DFT results

Sc on the Cd site (Sc$_{\mathrm{Cd}}$) in cinnabar CdTe [P3$_{1}$21] (1 out of 12) was studied in HSE (remark: doubtful: a missing or small moment may come from starting with too little spin, or none), where its theoretical energy separation between the highest filled and lowest empty states equals 0.000 eV.
Within MGGAC, a sheet of CaMgP2Se6 [R3] (2 layers) is found to have an ionization energy of 6.93 eV.
As on the S site (As$_{\mathrm{S}}$) in a sheet of Cu$_{2}$VS$_{4}$ (copper vanadium sulfide) (1 out of 16) was studied in BEEF-vdW, where its average DOS within approximately ±0.4 eV of the Fermi level equals 0.376 states/eV per atom.
As on the Sc site (As$_{\mathrm{Sc}}$) in thortveitite (Sc$_{2}$Si$_{2}$O$_{7}$) (1 out of 8) was studied in HSE (remark: doubtful: it includes the strain energy of another functional's geometry), where its substitution energy equals 8.19 eV.